Compound	Space group	System	Method	Remark	Result
L12 TaRh3	-	+1.2% uniaxial strain along [001]	HISS+SOC	-	near-Fermi-level density of states (DOS, window half-width ≈ 0.2 eV) 0.294 states/eV per atom; mean magnitude of the group velocity on the Fermi surface 7.398 10⁵ m/s; energy relative to the unstrained structure 2.097 meV per atom; σ (uniaxial, tension positive) 4.147 GPa
BaMg2Ge2	I4/mmm	-	WC	-	near-Fermi-level density of states (DOS, window half-width ≈ 0.2 eV) 0.349 states/eV per atom
Al1 Co2 Ti2	Immm	-	vdW-DF3-opt1	-	near-Fermi-level density of states (DOS, window half-width ≈ 0.2 eV) 0.690 states/eV per atom
L12 VRh3	-	-	GW (G₀W₀@PBEsol)	-	near-Fermi-level density of states (DOS, window half-width ≈ 0.2 eV) 0.484 states/eV per atom; mean magnitude of the group velocity on the Fermi surface 5.113 10⁵ m/s
Al1 Co3 Zr2	R-3m	-	TPSS	-	near-Fermi-level density of states (DOS, window half-width ≈ 0.2 eV) 0.843 states/eV per atom
Ni1 Sn4	I4/mmm	-2.4% biaxial strain in the (001) plane	SCAN	-	near-Fermi-level density of states (DOS, window half-width ≈ 0.2 eV) 0.421 states/eV per atom
Co1 Fe1 Si1 W1	F-43m	-	r2SCAN+rVV10	-	near-Fermi-level density of states (DOS, window half-width ≈ 0.2 eV) 0.448 states/eV per atom; mean magnitude of the group velocity on the Fermi surface 4.283 10⁵ m/s; spin polarisation near the Fermi level 77.59 %; maximum spin magnetic moment on a single atom 1.475 Bohr magnetons
TaTi2Ru	P4/mmm	on the lattice of ZrTi2Ru	r2SCAN+rVV10	-	near-Fermi-level density of states (DOS, window half-width ≈ 0.2 eV) 0.888 states/eV per atom; mean magnitude of the group velocity on the Fermi surface 3.495 10⁵ m/s
Hg1 Sn2 Te4 Zn1	C2/m	-	r2SCAN	-	near-Fermi-level density of states (DOS, window half-width ≈ 0.2 eV) 0.385 states/eV per atom
Ga1 Pd1 Y2	P4/mmm	-	HSE06	-	near-Fermi-level density of states (DOS, window half-width ≈ 0.2 eV) 0.456 states/eV per atom; mean magnitude of the group velocity on the Fermi surface 4.950 10⁵ m/s
C1 Hf1 N1 Ta1	R3m	-	r2SCAN+SOC	-	near-Fermi-level density of states (DOS, window half-width ≈ 0.2 eV) 0.285 states/eV per atom; mean magnitude of the group velocity on the Fermi surface 7.723 10⁵ m/s
Sc2 Zn2 Zr1	I4/mmm	-	TM	-	near-Fermi-level density of states (DOS, window half-width ≈ 0.2 eV) 0.864 states/eV per atom
Mo5 W3	P4/mmm	on the lattice of W3Cr5	HSE06	-	near-Fermi-level density of states (DOS, window half-width ≈ 0.2 eV) 0.298 states/eV per atom
Al4 Ir5 Nb1	P4/mmm	-	BEEF-vdW	-	near-Fermi-level density of states (DOS, window half-width ≈ 0.2 eV) 0.214 states/eV per atom
In2 Rh1	I4/mcm	-	r2SCAN-L	doubtful	near-Fermi-level density of states (DOS, window half-width ≈ 0.2 eV) 0.544 states/eV per atom
3R-TaS2	-	-3% uniaxial strain along [0001], other dimensions held	LAK	-	near-Fermi-level density of states (DOS, window half-width ≈ 0.2 eV) 0.726 states/eV per atom; mean magnitude of the group velocity on the Fermi surface 2.756 10⁵ m/s
Al2 Cu1 Pt4 Zn1	Cmmm	-	HSEsol	-	near-Fermi-level density of states (DOS, window half-width ≈ 0.2 eV) 0.177 states/eV per atom; arithmetic mean of the Voigt and Reuss shear moduli 91.23 GPa; polycrystalline Young's modulus (Hill) 240.6 GPa; Poisson's ratio νH in the Hill approximation 0.319; polycrystalline longitudinal sound velocity 4.844 km/s; speed of sound (shear waves, polycrystal) 2.498 km/s
C1 Si2 Sn5	P3m1	-	r2SCAN	-	near-Fermi-level density of states (DOS, window half-width ≈ 0.2 eV) 0.178 states/eV per atom
Cu1 Ga2 Pd4 Sc1	P4/mmm	-	PBEsol	-	near-Fermi-level density of states (DOS, window half-width ≈ 0.2 eV) 0.485 states/eV per atom
Ge2 Ni1 Sr1 Zn1	I4mm	-	r2SCAN+rVV10	-	near-Fermi-level density of states (DOS, window half-width ≈ 0.2 eV) 0.423 states/eV per atom
Ag1 Ir1 Mo5 Ti1	Pmm2	-	PBEsol	-	near-Fermi-level density of states (DOS, window half-width ≈ 0.2 eV) 1.091 states/eV per atom; arithmetic mean of the Voigt and Reuss shear moduli 80.83 GPa; polycrystalline Young's modulus (Hill) 218.8 GPa; Poisson's ratio νH in the Hill approximation 0.354; polycrystalline longitudinal sound velocity 5.641 km/s; speed of sound (shear waves, polycrystal) 2.684 km/s
Ag2 Co1 Ni3	P2/m	-	r2SCAN	-	near-Fermi-level density of states (DOS, window half-width ≈ 0.2 eV) 0.712 states/eV per atom; spin polarisation near the Fermi level -61.66 %; maximum spin magnetic moment on a single atom 2.152 Bohr magnetons
Cu1 Sb1 Sn2	R-3m	on the lattice of AuSn2Sb	LDA	-	near-Fermi-level density of states (DOS, window half-width ≈ 0.2 eV) 0.514 states/eV per atom; mean magnitude of the group velocity on the Fermi surface 8.866 10⁵ m/s
Ir5 Rh1	P4/mmm	-	TASK	-	near-Fermi-level density of states (DOS, window half-width ≈ 0.2 eV) 0.907 states/eV per atom